DFT results

r²SCAN predicts that a silicon dangling bond backed by one atom each of germanium, oxygen and silicon with added hydrogen close to where HfO₂/SiO₂ meets Si₀.₇₅Ge₀.₂₅(001) strained to silicon (0.6 Å below interface 1 on the Si₀.₇₅Ge₀.₂₅ side, top SiO₂/Si₀.₇₅Ge₀.₂₅(001) interface) (remark: one site in one model; shallow levels aren't counted; a lower structure may be missing) has a stable charge state for EF from EV to EC in Si₀.₇₅Ge₀.₂₅ of 0.00 e. r²SCAN gives an O vacancy near the interface of SiO₂ on Si-strained Si₀.₇₅Ge₀.₂₅(001) (1.8 Å deep in a-SiO₂, measured from interface 1) (remark: one site in one model; shallow levels aren't counted) a stable charge state for EF from EV to EC in Si₀.₇₅Ge₀.₂₅ of 0.00 e.